Calculated properties

Calculations on monoclinic SrTiGeO5 [Cc] with r2SCAN yield a net spin moment of 0.00 μB/atom. Calculations on rhombohedral KNaTeO3 [R3] with HSE06 yield a calculated energy band gap of 5.19 eV. Calculations on LiIrAs2 [Pnnm] with r2SCAN yield a calculated minimum vertical gap between the valence and conduction bands of 1.09 eV. Calculations on Y2Tl [P63/mmc] with r2SCAN+rVV10 yield a free-carrier plasma frequency along the direction where it is highest of 2.81 eV and a range of the plasma energy ħω_p over all directions (highest minus lowest) of 0.58 eV.